First-principles data

With DFT-PBEsol, we obtain for Mg₃ZnS₃O (space group Amm2) a mean S–neighbor distance (6 nearest neighbors) of 2.598 Å. With PBE+D3(BJ), we obtain for Sb₈SeSTe₁₀ (space group P-1) a mean S–neighbor distance (6 nearest neighbors) of 2.973 Å. With DFT-PBEsol, we obtain for Na10In2Se7S (space group Pm) a mean S–neighbor distance (6 nearest neighbors) of 2.809 Å and a mean Se–neighbor distance (6 nearest neighbors) of 2.893 Å. Calculations on Ba6Sr6Pb4SO3 (space group Fmm2) with DFT-PBE yield a mean S–neighbor distance (6 nearest neighbors) of 2.927 Å. Calculations on Ga₂Sb₂SeSTe₄ (space group Imm2) with DFT-PBEsol yield a mean S–neighbor distance (6 nearest neighbors) of 2.901 Å.